Simulation summary

tin at the (11-24)[1-100] symmetric tilt grain boundary in hcp ruthenium, Ru substitutional site, 1.8 Å off the boundary plane, 1 solute/0.65 nm² by DFT (r2SCAN) (remark: this method missed its lab check) → segregation energy from a substitutional site in bulk Ru (negative if bound) -0.59 eV